Computed values

A (110)-oriented slab of PdCoLaP₂ (about 8 Å thick ({100} on the underlying tetragonal axes), with Fe for the outermost Co) was studied in DFT-HSE06, where its density of states within about 0.2 eV of the Fermi level equals 0.311 states/eV per atom, its spin polarisation near the Fermi level equals -1.56 % and its largest spin moment on one atom equals 2.780 μB. a (110)-oriented inverse Heusler CoFe₂Si surface (3.9 Å film) was studied in PBEsol+SOC, where its density of states within about 0.2 eV of the Fermi level equals 0.992 states/eV per atom, its largest spin moment on one atom equals 2.625 μB and its largest orbital moment on one atom, in size equals 0.070 μB. Within DFT-r2SCAN, a (100)-oriented AuV surface (P2₁/m) (10.9 Å film) is found to have a density of states within about 0.2 eV of the Fermi level of 0.787 states/eV per atom. Within DFT-HSE06, the (11-20) surface of VO (R-3m) (6.6 Å film) is found to have a density of states within about 0.2 eV of the Fermi level of 0.223 states/eV per atom, a spin polarisation near the Fermi level of 100 % and a largest spin moment on one atom of 2.506 μB. Within DFT-PBEsol, a (101̄1)-oriented Co₆Nb₂Ta₅ surface (R3̄m) (8.4 Å film) is found to have a density of states within about 0.2 eV of the Fermi level of 1.298 states/eV per atom. a (001)-oriented Ti₄C₂O surface (C2/m) (9.2 Å film) was studied in DFT-r2SCAN, where its density of states within about 0.2 eV of the Fermi level equals 0.708 states/eV per atom. A (110)-oriented slab of GaSc₃O (about 13 Å thick (on the ordered crystal's own axes), with Bi for the outermost Sc) was studied in DFT-PBEsol, where its density of states within about 0.2 eV of the Fermi level equals 0.452 states/eV per atom. Within MS0, the (11-20) surface of Ti4C3O (R-3m) (6.1 Å film) is found to have a density of states within about 0.2 eV of the Fermi level of 0.555 states/eV per atom.